Calculations on Rb2Mg(SeO4)2·6H2O in P21/c with r2SCAN yield an electric field gradient (EFG) Vzz at rubidium nuclei of 2.06 ×10²¹ V/m², an asymmetry parameter η of the Rb EFG tensor of 0.75, a Rb quadrupolar coupling magnitude of 6.65 MHz, a highest NQR transition frequency for Rb of 3.63 MHz, an electric field gradient (EFG) Vzz at magnesium nuclei of -0.98 ×10²¹ V/m² and an asymmetry parameter η of the Mg EFG tensor of 0.37.
Calculations on Hf₃CuO in Cmcm with r2SCAN yield an electric field gradient (EFG) Vzz at copper nuclei of 5.22 ×10²¹ V/m², an asymmetry parameter η of the Cu EFG tensor of 0.63, a Cu quadrupolar coupling magnitude of 27.8 MHz, a highest NQR transition frequency for Cu of 14.8 MHz, an electric field gradient (EFG) Vzz at oxygen nuclei of 1.01 ×10²¹ V/m² and an asymmetry parameter η of the O EFG tensor of 0.70.
With r2SCAN, we obtain for CsBeAsO4 in Pna21 an electric field gradient (EFG) Vzz at cesium nuclei of 10.4 ×10²¹ V/m², an asymmetry parameter η of the Cs EFG tensor of 0.92, a Cs quadrupolar coupling magnitude of 0.863 MHz, a highest NQR transition frequency for Cs of 0.168 MHz, an electric field gradient (EFG) Vzz at beryllium nuclei of -0.081 ×10²¹ V/m² and an asymmetry parameter η of the Be EFG tensor of 0.98.
With r²SCAN+rVV10, we obtain for FrRb2Ag3P2 in R-3m an electric field gradient (EFG) Vzz at silver nuclei of -22.0 ×10²¹ V/m², an asymmetry parameter η of the Ag EFG tensor of 0.06, an electric field gradient (EFG) Vzz at phosphorus nuclei of 0.87 ×10²¹ V/m² and an asymmetry parameter η of the P EFG tensor of 0.00.
With r²SCAN+rVV10, we obtain for BiSbSe₃ in Pnma an electric field gradient (EFG) Vzz at bismuth nuclei of 5.43 ×10²¹ V/m², an asymmetry parameter η of the Bi EFG tensor of 0.50, a Bi quadrupolar coupling magnitude of 55.4 MHz, a highest NQR transition frequency for Bi of 9.05 MHz, an electric field gradient (EFG) Vzz at antimony nuclei of -14.6 ×10²¹ V/m² and an asymmetry parameter η of the Sb EFG tensor of 0.13.
With r2SCAN, we obtain for LiSr2IO6 in C2/m an electric field gradient (EFG) Vzz at lithium nuclei of 0.013 ×10²¹ V/m², an asymmetry parameter η of the Li EFG tensor of 0.93, a Li quadrupolar coupling magnitude of 0.013 MHz, a highest NQR transition frequency for Li of 0.007 MHz, an electric field gradient (EFG) Vzz at strontium nuclei of -1.63 ×10²¹ V/m² and an asymmetry parameter η of the Sr EFG tensor of 0.56.
With r2SCAN, we obtain for Rh₂Al₈Ge in C2/m an electric field gradient (EFG) Vzz at rhodium nuclei of -2.87 ×10²¹ V/m², an asymmetry parameter η of the Rh EFG tensor of 0.44, an electric field gradient (EFG) Vzz at germanium nuclei of -5.98 ×10²¹ V/m², an asymmetry parameter η of the Ge EFG tensor of 0.92, a Ge quadrupolar coupling magnitude of 28.4 MHz and a highest NQR transition frequency for Ge of 4.39 MHz.
With r²SCAN+U, we obtain for BeMnSi2O6 in C2/c an electric field gradient (EFG) Vzz at beryllium nuclei of -0.25 ×10²¹ V/m², an asymmetry parameter η of the Be EFG tensor of 0.58, a Be quadrupolar coupling magnitude of 0.317 MHz, a highest NQR transition frequency for Be of 0.167 MHz, an electric field gradient (EFG) Vzz at manganese nuclei of -6.76 ×10²¹ V/m² and an asymmetry parameter η of the Mn EFG tensor of 0.46.